diamond cubic Si in Fd-3m, Ga on Si's site next to a vacancy of Si, charge -1, spin 1, about C3v symmetry, nucleus: Si with 4 Si at 2.36 to 2.37 Å, 3.98 Å from the atom with the most spin, mean of 3 alike; hybrid DFT (HSE06) (remark: the isotropic part lacks core polarization); ²⁹Si principal hyperfine coupling constant (smallest in magnitude) -8.55 MHz; intermediate-magnitude principal value of the ²⁹Si hyperfine tensor -8.82 MHz; ²⁹Si principal hyperfine coupling constant of largest magnitude -13.6 MHz